Simulation summary

ruthenium (0001) surface with an ordered (2×2) oxygen adlayer in hcp hollows at 1/4 monolayer coverage, full inhibitor layer of aniline (bound by aniline → C6H6N* + ½ H2), grafting density 4.0 molecules/nm², 1.76 nm² simulation cell
functional: r²SCAN+rVV10
widest pinhole diameter upon removal of the most weakly adsorbed molecule: 4.4 Å

a-Si3N4 surface bearing 4.3 NH2 groups and 4.3 NH groups per nm², full inhibitor layer of 1,2,4-triazole (bound by triazole + NH2* → C2H2N3* + NH3), grafting density 3.4 molecules/nm², 1.16 nm² simulation cell
functional: r²SCAN+rVV10
remark: one patch of a glass that a learned potential made; the slab has a lower form; this layer may not form
widest pinhole diameter upon removal of the most weakly adsorbed molecule: 4.9 Å
van der Waals surface coverage: 0.63
diameter of the largest gap in the layer: 3.5 Å
mean height of the topmost atoms of the molecules above the surface: 2.7 Å